First-principles data

1. Ca3In12Ga (space group P4/mmm): DFT-r2SCAN ⟨V_Bader⟩(Ca) 14.6 Å3, ⟨V_Bader⟩(In) 28.3 Å3, ⟨V_Bader⟩(Ga) 22.4 Å3
2. Cs2B12Br12 (space group R-3): r2SCAN+rVV10 ⟨V_Bader⟩(Cs) 38.7 Å3, ⟨V_Bader⟩(B) 6.1 Å3, ⟨V_Bader⟩(Br) 37.9 Å3
3. Ba6Pd2Pt (space group Pnnm, No. 58): DFT-r2SCAN ⟨V_Bader⟩(Ba) 44.0 Å3, ⟨V_Bader⟩(Pd) 47.1 Å3, ⟨V_Bader⟩(Pt) 45.7 Å3
4. AgInGa2 (space group C2/m): DFT-r2SCAN ⟨V_Bader⟩(Ag) 19.7 Å3, ⟨V_Bader⟩(In) 23.4 Å3, ⟨V_Bader⟩(Ga) 19.0 Å3
5. Sc4GaSnN2 (space group P-6m2, No. 187): DFT-r2SCAN ⟨V_Bader⟩(Sc) 10.7 Å3, ⟨V_Bader⟩(Ga) 27.7 Å3, ⟨V_Bader⟩(Sn) 30.4 Å3, ⟨V_Bader⟩(N) 14.9 Å3
6. YbPdGa (space group Pnma, No. 62): DFT-r2SCAN ⟨V_Bader⟩(Yb) 16.2 Å3, ⟨V_Bader⟩(Pd) 23.8 Å3, ⟨V_Bader⟩(Ga) 18.1 Å3
7. MnAu2 (space group Pnma, No. 62): DFT-r2SCAN ⟨V_Bader⟩(Mn) 11.3 Å3, ⟨V_Bader⟩(Au) 19.6 Å3
8. BaAg(SO4)2 (space group C2/m, No. 12): DFT-r2SCAN ⟨V_Bader⟩(Ag) 15.8 Å3, ⟨V_Bader⟩(Ba) 25.4 Å3, ⟨V_Bader⟩(S) 3.7 Å3, ⟨V_Bader⟩(O) 15.9 Å3
9. SrPt4Sb6 (space group C2/c, No. 15): DFT-r2SCAN ⟨V_Bader⟩(Sr) 20.3 Å3, ⟨V_Bader⟩(Pt) 26.5 Å3, ⟨V_Bader⟩(Sb) 24.0 Å3
10. Sc3Cu4Si4 (space group Immm, No. 71): DFT-r2SCAN ⟨V_Bader⟩(Sc) 11.2 Å3, ⟨V_Bader⟩(Cu) 15.6 Å3, ⟨V_Bader⟩(Si) 18.5 Å3
11. La2Ir4ZnP3 (space group P-4m2, No. 115): DFT-r2SCAN ⟨V_Bader⟩(La) 19.0 Å3, ⟨V_Bader⟩(Ir) 19.5 Å3, ⟨V_Bader⟩(Zn) 11.5 Å3, ⟨V_Bader⟩(P) 14.8 Å3
12. EuHf(BO3)2 (space group R-3, No. 148): DFT-r2SCAN ⟨V_Bader⟩(Eu) 18.7 Å3, ⟨V_Bader⟩(Hf) 9.9 Å3, ⟨V_Bader⟩(B) 1.6 Å3, ⟨V_Bader⟩(O) 14.9 Å3
13. DyCuIn (space group P-62m, No. 189): DFT-r2SCAN ⟨V_Bader⟩(Dy) 17.7 Å3, ⟨V_Bader⟩(Cu) 20.0 Å3, ⟨V_Bader⟩(In) 24.4 Å3
14. Mg2InSn3 (space group P4/mmm, No. 123): DFT-r2SCAN ⟨V_Bader⟩(Mg) 7.9 Å3, ⟨V_Bader⟩(In) 26.4 Å3, ⟨V_Bader⟩(Sn) 35.7 Å3
15. Ra2Am(BO3)2 (space group C2/m): DFT-r2SCAN ⟨V_Bader⟩(Ra) 27.0 Å3, ⟨V_Bader⟩(Am) 20.4 Å3, ⟨V_Bader⟩(B) 1.7 Å3, ⟨V_Bader⟩(O) 15.5 Å3
16. PtBi2Te (space group Pnma, No. 62): r2SCAN+rVV10 ⟨V_Bader⟩(Pt) 24.0 Å3, ⟨V_Bader⟩(Bi) 25.3 Å3, ⟨V_Bader⟩(Te) 32.0 Å3
17. zirconium diarsenide (space group Pnma, No. 62): DFT-r2SCAN ⟨V_Bader⟩(Zr) 13.7 Å3, ⟨V_Bader⟩(As) 21.9 Å3
18. Rb2PbZnO4 (space group I-4): DFT-r2SCAN ⟨V_Bader⟩(Rb) 24.6 Å3, ⟨V_Bader⟩(Pb) 18.6 Å3, ⟨V_Bader⟩(Zn) 11.6 Å3, ⟨V_Bader⟩(O) 16.9 Å3
19. Cs2SnAs2O6 (space group P-3m1, No. 164): DFT-r2SCAN ⟨V_Bader⟩(Cs) 33.3 Å3, ⟨V_Bader⟩(Sn) 10.3 Å3, ⟨V_Bader⟩(As) 13.6 Å3, ⟨V_Bader⟩(O) 15.3 Å3
20. CaRu(BO3)2 (space group R-3): DFT-r2SCAN ⟨V_Bader⟩(Ca) 11.8 Å3, ⟨V_Bader⟩(Ru) 10.6 Å3, ⟨V_Bader⟩(B) 1.6 Å3, ⟨V_Bader⟩(O) 13.4 Å3
21. Rh4Sn3Sb (space group Pm, No. 6): DFT-r2SCAN ⟨V_Bader⟩(Rh) 18.8 Å3, ⟨V_Bader⟩(Sn) 18.2 Å3, ⟨V_Bader⟩(Sb) 19.4 Å3
22. Pd2Pt2P (space group Ccc2, No. 37): DFT-r2SCAN ⟨V_Bader⟩(Pd) 14.7 Å3, ⟨V_Bader⟩(Pt) 16.8 Å3, ⟨V_Bader⟩(P) 11.0 Å3
23. Cs3TlCe2Te6 (space group C2/m, No. 12): r2SCAN+rVV10 ⟨V_Bader⟩(Cs) 41.1 Å3, ⟨V_Bader⟩(Tl) 32.3 Å3, ⟨V_Bader⟩(Ce) 21.9 Å3, ⟨V_Bader⟩(Te) 49.9 Å3
24. Pb6LaO7Cl (space group C2/m, No. 12): r2SCAN+rVV10 ⟨V_Bader⟩(Pb) 26.2 Å3, ⟨V_Bader⟩(La) 18.2 Å3, ⟨V_Bader⟩(O) 14.5 Å3, ⟨V_Bader⟩(Cl) 30.2 Å3
25. K2Na4Fe2O5 (space group P42/mnm, No. 136): r2SCAN+U ⟨V_Bader⟩(K) 20.8 Å3, ⟨V_Bader⟩(Na) 9.1 Å3, ⟨V_Bader⟩(Fe) 16.7 Å3, ⟨V_Bader⟩(O) 19.7 Å3
26. C34H35N3O2 (space group P1, No. 1): r2SCAN+rVV10 ⟨V_Bader⟩(C) 9.9 Å3, ⟨V_Bader⟩(H) 6.5 Å3, ⟨V_Bader⟩(O) 18.3 Å3, ⟨V_Bader⟩(N) 12.1 Å3
27. Sr3Ga2 (space group C2/c, No. 15): DFT-r2SCAN ⟨V_Bader⟩(Sr) 24.0 Å3, ⟨V_Bader⟩(Ga) 45.4 Å3
28. CsAg2SbCl6 (space group R3, No. 146): r2SCAN+rVV10 ⟨V_Bader⟩(Cs) 37.5 Å3, ⟨V_Bader⟩(Ag) 20.1 Å3, ⟨V_Bader⟩(Sb) 20.2 Å3, ⟨V_Bader⟩(Cl) 30.1 Å3
29. LiFe(AsO4)(CO3) (space group P1): r2SCAN+U ⟨V_Bader⟩(Li) 3.3 Å3, ⟨V_Bader⟩(Fe) 7.5 Å3, ⟨V_Bader⟩(C) 3.2 Å3, ⟨V_Bader⟩(As) 7.7 Å3, ⟨V_Bader⟩(O) 16.3 Å3
30. ScTi3Mn8 (space group Cm, No. 8): DFT-r2SCAN ⟨V_Bader⟩(Sc) 11.1 Å3, ⟨V_Bader⟩(Ti) 12.3 Å3, ⟨V_Bader⟩(Mn) 16.4 Å3
31. LiCmTiO4 (space group P4/nmm): DFT-r2SCAN ⟨V_Bader⟩(Li) 3.1 Å3, average Bader volume of Cm 16.4 Å3, ⟨V_Bader⟩(Ti) 7.1 Å3, ⟨V_Bader⟩(O) 14.1 Å3
32. La8NiGa2 (space group C2/m, No. 12): DFT-r2SCAN ⟨V_Bader⟩(La) 29.3 Å3, ⟨V_Bader⟩(Ni) 27.3 Å3, ⟨V_Bader⟩(Ga) 32.6 Å3